Calculated properties

We ran MACE-MPA-0 (machine-learned potential) on CuSc6TeSe (P-62m) and found that its E_form is -0.67 eV/atom.
When Al3B5N5P3 (P3m1) is calculated with r2SCAN+rVV10, the E_form is -0.33 eV/atom.
We ran AM05 on Co4MnTi (F-43m) (remark: doubtful: it includes the strain energy of another functional's geometry) and found that its E_form is -0.16 eV/atom.
We ran HSE06 on TiZnIn2 (P4/mmm) and found that its E_form is -0.15 eV/atom.
We ran r²SCAN on MgHgSeTe (P3m1) and found that its E_form is -0.69 eV/atom.
We ran GGA-PBEsol on Cu3SnO4 (Pc) and found that its E_form is -0.75 eV/atom.
When Hf2SnSSe5 (Cm) is calculated with rev-vdW-DF2, the E_form is -1.03 eV/atom.
When Al2WTi3 (P4/mmm) is calculated with r2SCAN-L, the E_form is -0.32 eV/atom.